First-principles data

At the r2SCAN level, a Ga atom (bonded to 4 O; 3.82 Å from the defect) at an O vacancy holding one H (charge -1; as H on metal; the missing O was bonded to 1 In, 1 Ga and 2 Zn; nearest metals Zn at 1.7 Å, Ga at 2.0 Å, Zn at 2.3 Å, In at 2.5 Å and Zn at 3.2 Å) in InGaZnO4 in a low-density amorphous state at 4.75 g/cm³ (remark: not checked against measurements; a learned potential made the glass; it may ionize in a larger cell; metals trap two of the electrons, and in HSE06 such forms are almost never as stable as charge +1; without the cell's charged background, about 0.2 eV higher per unit of positive charge; with the core hole its sign may differ) shows a Ga 1s binding energy shift in the initial-state approximation, relative to the Ga mean in the pristine film of 0.06 eV and a ΔEB(Ga 1s, initial state) with respect to the same site in the defect-free cell of 0.01 eV.